Simulation summary

Ba₃P₂Se₈ (P3̄m1)
functional: r²SCAN+rVV10
energy of formation: -1.28 eV/atom